Calculations on the (100) surface of CaN2 (I4/mmm) (10.6 Å film) with PBE+D4 (remark: doubtful: it includes the strain energy of another functional's geometry) yield a surface formation energy of 0.75 J m⁻².

With DFT-PBE, we obtain for the (11-20) surface of Cd5S3Se2 (R3m) (8.5 Å film) a surface formation energy of 0.29 J m⁻².